Calculated properties

Calculations on SnV2I6 in P-31m with r2SCAN+rVV10 yield a r²SCAN fraction of the positive part of CTE(300 K) compensated by modes with γ_i < 0 of 0.00 %.

With r2SCAN+rVV10, we obtain for ZnCs₂Te₂ in P4₂/mcm a r²SCAN fraction of the positive part of CTE(300 K) compensated by modes with γ_i < 0 of 4 %, a r²SCAN coefficient of thermal expansion along the direction of lowest expansion at room temperature of 15.4 ppm/K and a r2SCAN linear thermal expansion coefficient (LTEC) along the direction of maximum expansion at room temperature of 27.9 ppm/K.